Simulation summary

CuMgF6 (P312) | r2SCAN | energy of formation: -2.2 eV per atom
CsSeCN (Pnma) | r²SCAN+rVV10 | electron density of states mass: 2.7 m_e | effective density of conduction states at 300 K: 1.1e+20 per cm³ | distance to the next conduction band: 0.00 eV | hole mass: 3.1 m_e | hole density of states mass: 10 m_e | effective density of valence states at 300 K: 8.4e+20 per cm³
C12H17Cl2N2O3Re (P1) | HSE06 | calculated least direct gap: 2.62 eV | calculated band gap with spin-orbit coupling: 2.65 eV | calculated least direct gap with spin-orbit coupling: 2.65 eV
Ba3HfV2O9 (C2) | r²SCAN+U | mean Bader basin volume (Ba): 20.7 Å³ | mean Bader basin volume (Hf): 9.8 Å³ | mean Bader basin volume (V): 7.1 Å³ | mean Bader basin volume (O): 12.4 Å³